Calculations on the (11-20) surface of RuPdSi4 (R-3m) (8.1 Å film) with revPBE yield a work function Φ of 4.52 eV.
With LDA, we obtain for a neutral Se-on-Te antisite in a sheet of WSeTe (under +1.2% of biaxial strain in its plane, 36-atom cell) (remark: doubtful) an electron affinity χ of 4.46 eV.